DFT results

Formula  Case  Functional  Remark  Transition level below conduction band (0/-1) [eV]  Transition level above valence band (0/-1) [eV]
a-InGaZnO4 (cooled at 3 K/ps) with interstitial O  at a site where it rests at charge 0 as a peroxide ion, with O bonded to Zn at 1.97 Å, Ga at 2.11 Å, In at 2.29 Å, and O bonded to Zn at 2.08 Å, Zn at 2.14 Å  HISS  a learned potential made the glass; not checked against measurements, and a related check on crystals missed; a single hole may be bound too weakly; one site in one model; includes a lasting rearrangement of the glass  1.35  2.15